Simulation summary

At the LDA level, C18H4Cl4As4S4 (space group P-1) (-1.5% uniaxial strain parallel to [001]) shows a calculated bandgap of 0.7 eV.
According to SCAN+rVV10, Sc5RhAu4 (space group P4/mmm) has a calculated bandgap of 0.0 eV.
According to TPSS, LaLiCu2Ni2 (space group P-3m1) has a calculated bandgap of 0.0 eV.
According to HSE06, SrVSbO6 (space group P1) has a calculated bandgap of 3.3 eV.
At the optB88-vdW level, Cs2ZnSi (space group Cmcm) shows a calculated bandgap of 0.6 eV.
At the HSEsol level, ordered Hf0.25Zr0.5Ti0.25S2 (space group C222) shows a calculated bandgap of 0.6 eV.
At the revTPSS level, Sn6S5 (space group C2/m) (+1.6% uniaxial strain parallel to [001]) shows a calculated bandgap of 0.0 eV.
At the B3PW91 level, BaCu2O2 (space group I41/amd) (+3% uniaxial strain along [001]) shows a calculated bandgap of 3.4 eV.
At the HSE06 level, LaCe2Sn3Bi6 (space group C2/m) (ε = +3% along [010], all other strain components zero) shows a calculated bandgap of 0.0 eV.
At the HSE06 level, MgSn2S2Se (space group I4mm) shows a calculated bandgap of 0.7 eV.
According to PBEsol, FrRbNaSb (space group P-3m1) has a calculated bandgap of 0.3 eV.
According to v2-sregTM, LaAgBiF (space group P4/nmm) has a calculated bandgap of 0.0 eV.
According to mTASK, Ti6Y2N (space group P-3m1) (at 4.5 GPa) has a calculated bandgap of 0.0 eV.
According to DD-r2SCANH, PbMn2F6 (space group P-31m) has a calculated bandgap of 6.5 eV.
According to GLLB-SC, high-temperature barium metasilicate (-1.2% equibiaxial strain in (100)) has a calculated bandgap of 8.7 eV.
At the GW (G0W0 from r2SCAN) level, ordered Cd0.4Hg0.6S0.6Se0.4 (space group Imm2) shows a calculated bandgap of 0.4 eV.
According to GW (G0W0 from PBEsol), InYAl2N4 (space group P3m1) (+1.5% equibiaxial strain in (0001)) has a calculated bandgap of 2.2 eV.
At the PBEsol+DMFT level, Mn3Al (space group P63/mmc) (lattice parameters set to Mn3Ga values) shows a calculated bandgap of 0.0 eV.
At the AM05 level, Y2NbVO8 (space group I-4m2) shows a calculated bandgap of 3.4 eV.
At the PBEsol level, Hf6PtAl2 (space group P-62m) (+0.8% uniaxial strain parallel to [1-100]) shows a calculated bandgap of 0.0 eV.
At the HSEsol level, ordered CdS0.4Se0.4Te0.2 (space group P1) (Cm site ordering, fraction of unlike pairs = 47%) shows a calculated bandgap of 0.0 eV.
At the PBEsol level, Ti2Pt2SiGe (space group P21/m) (at 8 GPa) shows a calculated bandgap of 0.0 eV.
At the HSE06 level, ScSi2 (scandium disilicide) (space group C2/m) shows a calculated bandgap of 0.0 eV.
At the AM05 level, La4Ge2SSe (space group Cmmm) (at 1 GPa) shows a calculated bandgap of 0.0 eV.